Crystal, System, Functional, Remark, "Adsorption energy of the intact molecule, negative when bound [eV]"
OH-terminated amorphous SiO2 (4.1 OH nm⁻²), "tetrakis(dimethylamido)hafnium adsorbed on a full inhibitor layer of benzotriazole (bound by benzotriazole + OH* → C6H4N3* + H2O; 2.1 per nm²), less one molecule per cell,, surface cell area 1.45 nm²", optB88-vdW//r2SCAN+rVV10, not checked against measurements; one patch of a glass that a learned potential made; the reference layer relaxed to a lower form; the slab has a lower form, -1.16